aluminum antimonide (Cmcm) was studied in HSE12, where its theoretical E_gap equals 0.00 eV. In experiments on AlSb (F-43m), the band gap is 1.58 eV (indirect). The (010) surface of Tl3Cd2I7 (Pbam) (7.4 Å film) was studied in HSE06 hybrid DFT, where its theoretical E_gap equals 3.06 eV. Ir21AlCd2 (Immm) was studied in BEEF-vdW, where its theoretical E_gap equals 0.00 eV. Within HSEsol, the (10-10) surface of Mg2Ni3As (P63/mmc) (4.3 Å film) is found to have a theoretical E_gap of 0.00 eV. the K3LaF6(010) surface (C2/m) (6.7 Å thick) was studied in HISS+SOC, where its theoretical E_gap equals 8.08 eV. Within HSEsol+SOC, indium(I) selenide (P63/mmc) is found to have a theoretical E_gap of 0.00 eV. the RaPbTeO6(11-20) surface (P312) (8.3 Å thick) was studied in DFT (PBEsol), where its theoretical E_gap equals 1.35 eV. Within HSE06 hybrid DFT, Co5NiB2 (C2) is found to have a theoretical E_gap of 0.00 eV. Within DFT (PBEsol), ordered Cd0.2Hg0.4Zn0.4S (R3m) is found to have a theoretical E_gap of 0.27 eV. The (11-20) surface of RbAlPH (P63mc) (4.0 Å film) was studied in DFT (PBEsol), where its theoretical E_gap equals 2.29 eV. the RhPdAs(100) surface (P4/nmm) (3.9 Å thick) was studied in DFT (PBEsol), where its theoretical E_gap equals 0.00 eV. The (010) surface of In3Ga2P4Sb (Cm) (6.2 Å film) was studied in HSE06 hybrid DFT, where its theoretical E_gap equals 1.10 eV. Within HSE06 hybrid DFT, the (10-11) surface of FeRh4Si2 (R-3m) (10.4 Å film) is found to have a theoretical E_gap of 0.00 eV. the ThPtIn(10-10) surface (P-62m) (19.5 Å thick) was studied in r²SCAN+SOC, where its theoretical E_gap equals 0.00 eV. A 2D form of Ca3Cu2O4Br2 (I4/mmm) (1 layer thick) was studied in rVV10, where its theoretical E_gap equals 0.00 eV. GaAl2Se3 (C2/m) was studied in MN12-SX (remark: doubtful: the result may owe much to the strain of another method's geometry), where its theoretical E_gap equals 2.63 eV. Within HSE06 hybrid DFT, Ti2MnTe6 (C2/m) is found to have a theoretical E_gap of 0.00 eV. Within HSE06 hybrid DFT, CoNi2 (C2/c) is found to have a theoretical E_gap of 0.00 eV. LiCaTlSn (F-43m) was studied in sX-LDA (remark: doubtful: the gap is so narrow that the bands may be crossed or inverted), where its theoretical E_gap equals 0.09 eV. Mo3W5Cr (Imm2) was studied in DFT-LDA, where its theoretical E_gap equals 0.00 eV. The (010) surface of Pd3Au4Cu (C2/m) (10.0 Å film) was studied in HSE06 hybrid DFT, where its theoretical E_gap equals 0.00 eV. Within HSE06 hybrid DFT, tantalum(V) oxide (C2/m) is found to have a theoretical E_gap of 4.73 eV. Experimentally, Ta2O5 (phase not stated) has a band gap of 4.2 eV (300 K). Co2NiAl3 (P3m1) was studied in r2SCAN meta-GGA, where its theoretical E_gap equals 0.00 eV. the CoPdP(100) surface (P4/nmm) (7.1 Å thick) was studied in r²SCAN+rVV10, where its theoretical E_gap equals 0.00 eV. Mn8P2Sb5As (Cm) was studied in DFT (PBEsol), where its theoretical E_gap equals 0.00 eV. Within r2SCAN meta-GGA, WPt2 (P6/mmm) is found to have a theoretical E_gap of 0.00 eV. the yttrium sesquiselenide(001) surface (Fddd) (12.1 Å thick) was studied in HSE06 hybrid DFT, where its theoretical E_gap equals 2.55 eV. The (11-20) surface of La2RhSe (R-3m) (4.1 Å film) was studied in HSEsol+SOC, where its theoretical E_gap equals 0.00 eV. Hf2ReS3Se2Te (Cm) was studied in vdW-DF2, where its theoretical E_gap equals 0.00 eV. Within DFT (PBEsol), the (11-20) surface of MgZn3Se3Te (P3m1) (10.3 Å film) is found to have a theoretical E_gap of 1.69 eV. the CoPt2(001) surface (Cmcm) (9.5 Å thick) was studied in DFT (PBEsol), where its theoretical E_gap equals 0.00 eV. Within HSE12s, In3Al2N2P3 (Imm2) is found to have a theoretical E_gap of 1.03 eV.